Compound  Symmetry  Theory  Result
barium gallium antimonide (Ba3GaSb3)  Cmce  the study of doping limits (r2SCAN+rVV10, against HSE06's band edges)  p-type doping limit relative to the valence band maximum -0.15 eV; n-type doping limit below the conduction band minimum -0.27 eV
NaMgAlP2  P21/c  the study of doping limits (r2SCAN, against HSE06's band edges)  p-type doping limit relative to the valence band maximum 0.64 eV; n-type doping limit below the conduction band minimum 0.39 eV; lower of the two doping limits, each measured into the gap from its band edge 0.39 eV
sodium aluminum phosphide (NaAlP2)  P2_12_12_1  the study of doping limits (r2SCAN, against HSE06's band edges)  p-type doping limit relative to the valence band maximum 0.65 eV
RbAcTa2O7  P4/mmm  the study of doping limits (r2SCAN, against HSE06's band edges)  p-type doping limit relative to the valence band maximum 1.72 eV; n-type doping limit below the conduction band minimum -0.42 eV
zinc-blende gallium antimonide  F-43m  the study of doping limits (r2SCAN, against HSE06's band edges)  p-type doping limit relative to the valence band maximum -0.84 eV; n-type doping limit below the conduction band minimum -0.27 eV
Li2 Mg1 Se2 Si1 Te2  Pc  the study of doping limits (r2SCAN, against HSE06's band edges)  p-type doping limit relative to the valence band maximum 0.90 eV; n-type doping limit below the conduction band minimum 1.37 eV; lower of the two doping limits, each measured into the gap from its band edge 0.90 eV
cadmium silicon phosphide  Pca2_1  the study of doping limits (r2SCAN, against HSE06's band edges)  p-type doping limit relative to the valence band maximum -0.02 eV; n-type doping limit below the conduction band minimum 0.10 eV; higher of the two doping limits, each measured into the gap from its band edge 0.10 eV
lithium zinc selenide (Li2ZnSe2)  P4_2/nmc  the study of doping limits (r2SCAN+rVV10, against HSE06's band edges)  p-type doping limit relative to the valence band maximum 0.85 eV; n-type doping limit below the conduction band minimum 0.91 eV; lower of the two doping limits, each measured into the gap from its band edge 0.85 eV
zinc tin oxide (ZnSn3O7)  P6_3  the study of doping limits (r2SCAN, against HSE06's band edges)  p-type doping limit relative to the valence band maximum 2.02 eV; n-type doping limit below the conduction band minimum 0.12 eV
bismuth copper oxysulfide  P4/nmm  the study of doping limits (r2SCAN, against HSE06's band edges)  p-type doping limit relative to the valence band maximum -0.25 eV; n-type doping limit below the conduction band minimum 0.60 eV
ordered Mg0.75Hg0.25Te2  R-3  the study of doping limits (r2SCAN+rVV10, against HSE06's band edges)  p-type doping limit relative to the valence band maximum -0.15 eV; n-type doping limit below the conduction band minimum -0.07 eV
NaCu3Sn2O6  C2/m  the study of doping limits (r2SCAN, against HSE06's band edges)  p-type doping limit relative to the valence band maximum -0.31 eV; n-type doping limit below the conduction band minimum -0.14 eV
magnesium beryllium carbide (Mg2Be8C5)  I4/mmm  the study of doping limits (r2SCAN, against HSE06's band edges)  p-type doping limit relative to the valence band maximum -0.32 eV; n-type doping limit below the conduction band minimum 0.97 eV
gallium selenide (Ga8Se9)  P3m1  the study of doping limits (r2SCAN+rVV10, against HSE06's band edges)  p-type doping limit relative to the valence band maximum 0.06 eV; n-type doping limit below the conduction band minimum 0.03 eV
MgZnSe2  Pna21  the study of doping limits (r2SCAN+rVV10, against HSE06's band edges)  p-type doping limit relative to the valence band maximum -0.05 eV; n-type doping limit below the conduction band minimum 0.09 eV
Ge2 Si13  P2_1/m  the study of doping limits (r2SCAN, against HSE06's band edges)  p-type doping limit relative to the valence band maximum -0.78 eV; n-type doping limit below the conduction band minimum -0.89 eV
Al2 In4 P8 Si1 Zn1  P2  the study of doping limits (r2SCAN+rVV10, against HSE06's band edges)  p-type doping limit relative to the valence band maximum 0.67 eV; n-type doping limit below the conduction band minimum 0.60 eV; lower of the two doping limits, each measured into the gap from its band edge 0.60 eV
tungsten molybdenum telluride (W2MoTe6)  Cmcm  the study of doping limits (r2SCAN+rVV10, against HSE06's band edges)  p-type doping limit relative to the valence band maximum -0.96 eV; n-type doping limit below the conduction band minimum -0.66 eV
Sr3Zr2O5S2  Cmc21  the study of doping limits (r2SCAN, against HSE06's band edges)  p-type doping limit relative to the valence band maximum 0.67 eV; n-type doping limit below the conduction band minimum 0.03 eV
Al1 Cs2 Ga1 S1 Se3  C2/c  the study of doping limits (r2SCAN, against HSE06's band edges)  p-type doping limit relative to the valence band maximum -0.33 eV; n-type doping limit below the conduction band minimum 0.36 eV
B25 C6 N25  P1  the study of doping limits (r2SCAN+rVV10, against HSE06's band edges)  p-type doping limit relative to the valence band maximum -1.05 eV; n-type doping limit below the conduction band minimum -0.64 eV; higher of the two doping limits, each measured into the gap from its band edge -0.64 eV
Mg2 N4 Sb1 Sc1  P2/c  the study of doping limits (r2SCAN+rVV10, against HSE06's band edges)  p-type doping limit relative to the valence band maximum 1.11 eV; n-type doping limit below the conduction band minimum 2.16 eV; lower of the two doping limits, each measured into the gap from its band edge 1.11 eV
BaGeO3  P212121  the study of doping limits (r2SCAN, against HSE06's band edges)  p-type doping limit relative to the valence band maximum 1.29 eV
strontium calcium tin telluride (SrCa2SnTe4)  I4/mmm  the study of doping limits (r2SCAN+rVV10, against HSE06's band edges)  p-type doping limit relative to the valence band maximum -0.43 eV; n-type doping limit below the conduction band minimum 0.54 eV